DFT results

[ωB97M-V/C-PCM//B3LYP-D4] aqueous-phase Si–O bond cleavage by H2O, aided by H3PO4, in the SiO_xN_y model cluster Si(NH2)2(OH)-OSiH3, extra explicit waters: 3, etchant: 1 M, mechanism: associative (remark: this method missed its lab check; the change with temperature is unreliable; probably overstates the barrier, as another protonated group would leave first): log₁₀(k_TST/s⁻¹) per bond (80 °C, [etchant] = 1 M) = 4.4, log₁₀(k_TST/s⁻¹) per bond (160 °C, [etchant] = 1 M) = 5.7
[PBEsol (partly with r2SCAN force constants) + T-matrix] 3C-SiC, indium at the silicon position, charge state -1 (remark: not checked against measurements; the defect's scattering is probably a little low; a weak resonance can come from the cell's size; from a small supercell, whose images affect the defect strongly): ν_res for phonon scattering = 4.2 THz
[LC-ωPBE-D3(BJ)/SMD//B3LYP-D4 with no outer waters] displacement of 2 H2O from [Co(H2O)6]²⁺(aq) by C2H6O2(aq) to form [Co(C2H6O2)(H2O)4]²⁺(aq), ligand, in any protonation state: ethylene glycol (remark: the same calculation in ωB97M-V/SMD missed its lab check; the method's mean absolute error on like measurements is 8.8 log units): log₁₀ K_bind (25 °C) = 1.3
[B2GP-PLYP-D3(BJ)//ωB97X-D3(BJ)] gaseous ZrI3, name: zirconium triiodide (remark: not checked against measurements; a ground state's spin is unsure; probably a little low, as the bonds to iodine come out too short): VDE of the anion = 1.77 eV
[ωB97M-V//ωB97X-D3(BJ)] the gas-phase dissociative ionization e⁻ + TiCp(OH) → TiCp⁺ + OH + 2 e⁻ (remark: not checked against measurements): thermodynamic energy threshold E_thr at 0 K = 10.93 eV
[scalar-relativistic PBE0] single gas-phase pair of neutral Ga and Xe atoms, lowest electronic state found, classical scattering, repulsive part of the potential, vs. center-of-mass energy (remark: not checked against measurements): cross section for momentum transfer at an energy of 100 eV = 4.89 Å², cross section for momentum transfer at an energy of 300 eV = 3.00 Å², cross section for momentum transfer at an energy of 1000 eV = 1.67 Å², cross section for momentum transfer at an energy of 3000 eV = 0.873 Å²
[ωB97M-V//r2SCAN+rVV10] atomic Cl adsorbed on fluorinated rutile SnO2(110), with 4.7 terminal F and 4.7 bridging F per nm², surface coverage 0.78 /nm² (remark: not checked against measurements; depends on the slab's thickness): adsorption energy (negative if bound) = -0.15 eV, adsorption energy relative to ½ Cl2 = 1.10 eV
[r2SCAN meta-GGA] WSi2(100) surface (space group I4/mmm, No. 139), C11b structure, 16.1 Å thick slab, relaxed (1×1) surface cell, cleaved at an interlayer spacing of 1.61 Å, mixed W–Si termination on both surfaces: work function = 4.58 eV; vs experimental value: WSi2 (I4/mmm): work function = 4.7 eV (approximate mid-value of reported values)
[harmonic transition-state theory on RPBE//rev-vdW-DF2] SiH3F(ads) → SiH3(ads) + F(ads) on hexagonal MoSi2(10-11) (Si termination): log10 of the reverse rate coefficient in s⁻¹ per surface site at 300 °C, for unit coverages of the reacting species = 0.9, log10 of the reactive sticking probability at 300 °C = -13.0
[r2SCAN molecular dynamics] fluorinated (-111)-oriented surface of monoclinic-phase HfO2 with fluorine at 18.3 atoms per square nanometre, one impact of a neutral 15 eV Ar atom, incident along the normal, aimed at a point 0.1 Å from the highest atom, which is F, on a line that passes 0.08 Å from F 1.8 Å above the top and 0.69 Å from Hf at the top, slab at 0 K (remark: the total energy wasn't well conserved; one trajectory, not a mean): energy of the most energetic O recoil in the target = 0.40 eV, energy of the most energetic Hf recoil in the target = 3.27 eV, energy of the most energetic F recoil in the target = 7.19 eV
[DFT-LDA] tetragonal (P42/nmc) HfO2 with Y on 6.25% of the cation sites and Ta on 6.25% of the cation sites, stress-free, one quasi-random Hf28Y2Ta2O64 cell (remark: not checked against measurements; the tetragonal cell is distorted, and is tetragonal only on average): minimum pseudocubic lattice parameter = 5.014 Å, intermediate pseudocubic lattice constant = 5.032 Å, maximum pseudocubic lattice parameter = 5.098 Å
[r2SCAN+rVV10//rev-vdW-DF2] the reaction CH3CN* → CH2CN* + H* on Al/Co-terminated CoAl(110) (remark: not checked against measurements; the slab's lower magnetic state isn't used): energy of reaction with all species adsorbed separately = 0.47 eV
[transition-state theory on r2SCAN+rVV10] clean Si(001)-2×1 with −1.5% in-plane biaxial strain, reaction PH3(g) → PH2* + H* (dissociative adsorption) at the two atoms of one dimer (bare Si and bare Si), 2.29 nm² surface cell (remark: this method missed its lab check on barriers): log10 r (r in s⁻¹ per free site), from the gas phase at 1 Torr and 1000 °C = 4.5, log k (base 10, s⁻¹) referenced to the adsorbed state, T = 400 °C = 7.6, log k (base 10, s⁻¹) referenced to the adsorbed state, T = 600 °C = 8.7, log k (base 10, s⁻¹) referenced to the adsorbed state, T = 800 °C = 9.5, log k (base 10, s⁻¹) referenced to the adsorbed state, T = 1000 °C = 10.0
[B3LYP-D4/C-PCM] intermediate in the aqueous oxidation of the Ga-N bond of GaCl2(H2O)-NH2 (a cluster model of GaN) by H2O2, 3 further explicit waters, etchant at 1 mol/L, multistep oxidation; at this point: with the bond whole and a new group other than water on the metal: distance between the central Ga and the leaving N = 1.975 Å
[ωB97M-V//ωB97X-D3(BJ)] the gas-phase ion-pair formation e⁻ + InMe(CF3) → In(CF3)⁺ + CH3⁻ + e⁻ (remark: not checked against measurements): thermodynamic energy threshold E_thr at 0 K = 9.03 eV
[transition-state theory on optB88-vdW//r2SCAN+rVV10] bare (0001) face of ruthenium, RuO4 adsorbed on a full inhibitor layer of iodoethane (bound by EtI → C2H4* + I* + ½ H2; 2.5 per nm²), less one molecule per cell,, 1.57 nm² supercell (remark: not checked against measurements; with estimated vibrations): activation energy for molecular desorption from the Arrhenius equation at 250 °C = 4.19 eV, lg(k_des/s⁻¹), molecular desorption, T = 150 °C = -32.2, lg(k_des/s⁻¹), molecular desorption, T = 250 °C = -22.6, lg(k_des/s⁻¹), molecular desorption, T = 350 °C = -16.2
[HISS] wurtzite GaN (space group P63mc), Ge on N's site, net spin 2 μB at charge +1 and 1 μB at charge 0: mass-weighted lattice relaxation ΔQ between the +1 and 0 charge states = 1.68 amu^½ Å, maximum displacement of any atom between the q = +1 and q = 0 geometries = 0.09 Å
[HSE06 on r2SCAN geometries] a-InGaZnO4 cooled at a rate of 3 × 10¹² K/s, In atom (bonded to 6 O; 3.78 Å from the defect) at interstitial H (charge -1; as H on metal; nearest metals In at 1.8 Å, Ga at 1.9 Å, Ga at 2.5 Å, Ga at 2.8 Å and In at 3.8 Å) (remark: such values missed their lab check, which had only other elements; a learned potential made the glass; usually not the lowest form at this charge; includes a lasting rearrangement of the glass): ¹¹⁵In quadrupole coupling C_Q (eQV_zz/h) = -98 MHz
[r2SCAN+rVV10] rutile TiO2/ZrO2 (001) superlattice, 1 and 1 cation planes in turn, stress-free, space group Cmc21, the ideal rutile cell's axes a ≤ b (remark: this method missed its lab check; the cell is polar, so this may be a frozen ferroelectric's response; undoped rutile TiO2 comes out much too soft): polar soft-mode frequency ωSM along a = 185 1/cm, soft-mode frequency (E ∥ b) = 185 1/cm, frequency of the soft mode polarized along c = 42 1/cm, a-axis soft-mode contribution normalized to the a-axis ionic dielectric constant = 0.41, soft-mode fraction of the ionic dielectric constant along b = 0.41, soft-mode fraction of the ionic dielectric tensor component ε_ion,cc = 0.31
[HSE06 on r2SCAN+rVV10 geometries] La-doped polar orthorhombic Hf0.5Zr0.5O2 (Pca2₁) with La on 6.25% of cation sites and charge-compensating vacancies on 1.56% of O sites, (111) film, in-plane biaxial strain 0%, a single quasi-random Hf15Zr15La2O63 configuration (remark: not checked against measurements): theoretical energy gap (counting any defect levels) = 5.01 eV
[transition-state theory on r2SCAN+rVV10] amorphous phase of Si3N4, reaction Si-N + NH3 → Si-NH2 + H-N of one molecule with one Si-N bond, attack at the Si of one SiN4 unit, 1.74 Å bond taken as typical, leaving N shared by 3 Si at 118° and 124° to this bond (remark: not checked against measurements; a learned potential made the glass; other bonds change too; the highest of 2 saddles; the attacked bond doesn't fully break; a higher saddle may lie on the way; no tunnelling or back reaction): reaction rate per bond at 400 °C in equilibrium with a gas reservoir at 1 bar (log10 of the value in s⁻¹) = -19.2, reaction rate per bond at 900 °C in equilibrium with a gas reservoir at 1 bar (log10 of the value in s⁻¹) = -9.1
[r2SCAN meta-GGA] cubic Y2O3 (space group Ia-3), Hf on Y's site next to N on O's site, charge +1, C1 symmetry, atom: the defect's N, with 1 Hf, 3 Y and 2 O as neighbours: single-atom spring constant k_max along the stiffest direction with all other atoms clamped = 16.4 eV/Å², middle eigenvalue of the on-site force-constant matrix with all other atoms held fixed = 6.49 eV/Å², on-site force constant along the softest direction (all other atoms fixed) = 6.20 eV/Å²
[r2SCAN meta-GGA] polar orthorhombic (Pca21) Hf0.5Zr0.5O2 with Y on 12.5% of the cation sites and Nb on 12.5% of the cation sites, stress-free, one quasi-random Hf12Zr12Y4Nb4O64 cell (remark: not checked against measurements): arithmetic mean of the Voigt and Reuss bulk moduli = 181 GPa, Hill-averaged shear modulus = 100 GPa
[scalar-relativistic PBE0] single gas-phase pair of neutral Kr and Pt atoms, lowest-energy state found, separate α and β spatial orbitals (remark: unlike r2SCAN's): number of excess majority-spin electrons at a distance of 2.6 Å = 0.00